1. SrSnS₃ (R3̄c, No. 167), at the lattice parameters of BaSnS₃: LDA calculated smallest direct gap 0.327 eV